DFT results

- orthorhombic Ca2Zn4Al3Sn (space group C222, no. 21): r²SCAN density of states within about 0.4 eV of the Fermi level 0.243 states/eV per atom, shear modulus (Hill average) 48.49 GPa, Young's modulus (Hill average) 117.1 GPa, energy of mixing from CaZn2Al2 and CaZn2Sn2 in the I4/mmm structure -6.527 meV/atom, Poisson's ratio (Hill average) 0.208, longitudinal speed of sound in a polycrystal 5.373 km/s
- monoclinic Zr3PtRhPdAlIn2 (space group Pm, no. 6): r²SCAN density of states within about 0.4 eV of the Fermi level 0.351 states/eV per atom, shear modulus (Hill average) 67.94 GPa, Young's modulus (Hill average) 176.1 GPa, Poisson's ratio (Hill average) 0.296, longitudinal speed of sound in a polycrystal 5.038 km/s, transverse speed of sound in a polycrystal 2.713 km/s